First-principles data

According to HSE06, a neutral vanadium-site vacancy in trigonal TaVN [P3m1] (27-atom cell) has a density of states within about 0.4 eV of the Fermi energy of 0.374 states/eV per atom.